Q: What does r2SCAN+rVV10 give for ReBrCl<sub>3</sub> (space group No. 61)?
A: The formation energy per atom is -0.8 eV atom⁻¹.

Q: What does r2SCAN+rVV10 give for Sn<sub>2</sub>Sb<sub>2</sub>O<sub>5</sub> (space group No. 10)?
A: The formation energy per atom is -1.4 eV atom⁻¹.

Q: What does r2SCAN+rVV10 give for YSn2O3F (space group Imm2)?
A: The formation energy per atom is -2.6 eV atom⁻¹.

Task: estimate the r2SCAN+U result for Fe3TiO6 (space group P1).
Answer: formation energy per atom -2.1 eV atom⁻¹